{"formula": "Si(110), with one H on each top Si atom", "case": "etch step (*Si)(*SiH)2SiH + HF(g) + H2O(g) → (*Si)(*SiH)2SiF + H2(g) + H2O(g) (HF replacing H, with H2O as the proton's relay), 1.25 nm² cell", "xc": "r²SCAN+rVV10", "remark": "its k-points omit Γ, so the gap may be too wide", "lowest unoccupied level of the slab (after the step, with any gaseous product gone, relative to vacuum) [eV]": -3.37}
{"formula": "α-cristobalite SiO2(101) with 4.9 single silanols per nm²", "case": "reaction O-H* + SiH2(NHtBu)2 → O-SiH(NHtBu)2* + H2 (first ligand exchange), 1.63 nm² cell", "xc": "HSE06-D3(BJ)//r²SCAN+rVV10", "lowest unoccupied level of the slab (after the step, with any gaseous product gone, relative to vacuum) [eV]": -1.01}
{"formula": "(111)-oriented germanium in which every top surface atom carries one H atom", "case": "etch step (*Ge)SiHF2 + HF(g) → *GeH + SiHF3(g) (HF breaking the last Si-Ge back bond), simulation cell of 1.25 nm²", "xc": "HSE06-D3(BJ)//r²SCAN+rVV10", "remark": "its k-points omit Γ, so the gap may be too wide", "lowest unoccupied level of the slab (after the step, with any gaseous product gone, relative to vacuum) [eV]": -3.05}